First-principles data

## cubic Co2HfGe (Fm-3m)
r2SCAN results
bulk modulus: 190 GPa